DFT results

Within HSE06, Be on Si's site in diamond cubic Si (space group Fd-3m) (in its lowest form at each charge) is found to have a relaxation volume (charge -1, Fermi level at the valence band top) of -6.5 Å³, a relaxation volume (charge -1, Fermi level at the conduction band bottom) of -3.7 Å³, a slope of the formation energy with tensile biaxial strain in the (001) plane (charge -1, Fermi level at the valence band top) of 50 meV/%, a slope of the formation energy with tensile strain under uniaxial stress along [110] (charge -1, Fermi level at the valence band top, minimum over orientations) of -1 meV/% and a slope of the formation energy with tensile strain under uniaxial stress along [110] (charge -1, Fermi level at the valence band top, maximum over orientations) of 48 meV/%.
A nearest-neighbor In_Ru–v_Ru pair in hexagonal close-packed Ru (in the lowest-lying minimum on its diffusion path) was studied in PBEsol (remark: a rival form or path lies close; this method missed its lab check), where its relaxation volume equals 1.4 Å³.